First-principles data

Calculations on AgAu₈Ga₂ (space group C2/m) with r2SCAN yield a distance between the nearest gold and gallium atoms of 2.60 angstrom and a distance between the nearest silver and gold atoms of 2.86 angstrom. With r²SCAN+rVV10, we obtain for BaPtBi₂ (space group Cmcm) a distance between the nearest platinum and bismuth atoms of 2.73 angstrom and a distance between the nearest barium and bismuth atoms of 3.65 angstrom. Calculations on BaTi₃Nb₄O₁₇ (space group Cmcm) with r2SCAN yield a distance between the nearest titanium and oxygen atoms of 1.77 angstrom, a distance between the nearest niobium and oxygen atoms of 1.83 angstrom and a distance between the nearest barium and oxygen atoms of 2.65 angstrom. With r2SCAN, we obtain for Ba2AlO3F (space group P4/nmm) a distance between the nearest aluminum and oxygen atoms of 1.81 angstrom, a distance between the nearest barium and oxygen atoms of 2.66 angstrom and a distance between the nearest barium and fluorine atoms of 2.81 angstrom. With r²SCAN+rVV10, we obtain for YScSb₂ (space group R3̄m) a distance between the nearest scandium and antimony atoms of 2.95 angstrom and a distance between the nearest yttrium and antimony atoms of 3.07 angstrom. With r²SCAN+rVV10, we obtain for MgTe (space group Cmcm) a distance between the nearest magnesium and tellurium atoms of 2.82 angstrom. With r²SCAN+rVV10, we obtain for C₆H₁₄Cl₂Na₂O₉S₂ (space group C2/c) a distance between the nearest hydrogen and oxygen atoms of 0.97 angstrom, a distance between the nearest hydrogen and carbon atoms of 1.09 angstrom, a distance between the nearest oxygen and sulfur atoms of 1.46 angstrom, a distance between the nearest carbon and chlorine atoms of 1.80 angstrom and a distance between the nearest sodium and oxygen atoms of 2.27 angstrom. Calculations on ScRu₂Sn (space group P4/mmm) with r2SCAN yield a distance between the nearest ruthenium and tin atoms of 2.76 angstrom and a distance between the nearest scandium and ruthenium atoms of 2.76 angstrom. With r2SCAN, we obtain for YScSb (space group P4/nmm) a distance between the nearest scandium and antimony atoms of 3.07 angstrom and a distance between the nearest yttrium and antimony atoms of 3.15 angstrom. With r²SCAN+rVV10, we obtain for C36H42O2 (space group P-1) a distance between the nearest carbon and hydrogen atoms of 1.08 angstrom, a NN C–C separation of 1.38 angstrom and a distance between the nearest carbon and oxygen atoms of 1.38 angstrom. With r2SCAN, we obtain for NdAu₂Ge₂ (space group I4/mmm) a NN Ge–Ge separation of 2.44 angstrom, a distance between the nearest gold and germanium atoms of 2.61 angstrom and a distance between the nearest neodymium and germanium atoms of 3.34 angstrom. Calculations on LaIr₂Al₃ (space group C2/m) with r2SCAN yield a distance between the nearest iridium and aluminum atoms of 2.42 angstrom and a distance between the nearest lanthanum and iridium atoms of 3.05 angstrom. Calculations on KGaZrBr₆ (space group P3̄1c) with r²SCAN+rVV10 yield a distance between the nearest zirconium and bromine atoms of 2.64 angstrom, a distance between the nearest gallium and bromine atoms of 3.02 angstrom and a distance between the nearest potassium and bromine atoms of 3.22 angstrom. Calculations on AgAsO4 (space group C2/c) with r2SCAN yield a distance between the nearest arsenic and oxygen atoms of 1.70 angstrom and a distance between the nearest silver and oxygen atoms of 1.99 angstrom. Calculations on Na₃Mg₂IrO₆ (space group C2/m) with r2SCAN yield a distance between the nearest iridium and oxygen atoms of 1.95 angstrom, a distance between the nearest magnesium and oxygen atoms of 2.08 angstrom and a distance between the nearest sodium and oxygen atoms of 2.32 angstrom. With r²SCAN+rVV10, we obtain for SrPo (space group Fm-3m) a distance between the nearest strontium and polonium atoms of 3.41 angstrom.